DFT results

Calculations on Rb$_{2}$TmBiS$_{4}$ (space group P2/m) with r2SCAN+rVV10 yield an average volume per atom of 27.2 Å³/atom.

With r²SCAN, we obtain for Y3Ni2Al9 (space group Immm) a mean Y Bader volume of 16.0 Å³, a mean Ni Bader volume of 23.0 Å³ and a mean Al Bader volume of 17.5 Å³.